* HgTe in P3₂21, No. 154, +3.6% shear, axes [11-20] and [0001]: HSE06 hybrid DFT calculated band gap 1.29 eV; vs measured: unstrained HgTe (zincblende, F-43m): band gap = 0.0 eV (298 K, zero-gap, direct)
* TiSnPtS₆ in P3m1, No. 156, +5.4% shear, axes [1-100] and [11-20]: HSE06+D3(BJ) calculated band gap 0.69 eV
* Tl₂SiF₆ in Fm-3m, No. 225, at the lattice parameters of Cs₂SiF₆: HSE06 hybrid DFT calculated band gap 6.46 eV
* ScYO₄ in Cm, No. 8: OFR2 calculated band gap 3.62 eV
* rhombohedral KNbO₃: AM05 calculated band gap 2.15 eV
* YBiSe2F2 in Pm: HSE06+D3(BJ) calculated band gap 2.71 eV
* LiCd₂InTeSe₃ in Cm, No. 8: DFT (PBEsol) calculated band gap 1.03 eV
* Ta₅Au in Cmmm, No. 65: PBEsol+SOC calculated band gap 0.00 eV